{"formula": "Y2RuGa6(100) surface", "sg": "Fm-3m", "xc": "PET-MAD, on a structure that it relaxed and DFT didn't", "H adsorption energy from a machine-learned potential (structure relaxed with the same potential) [eV]": -0.55, "MLIP adsorption energy of CO (MLIP-relaxed structure) [eV]": -2.00, "difference in adsorption energies (H minus CO) from geometry optimisation with a machine-learned force field [eV]": 1.45}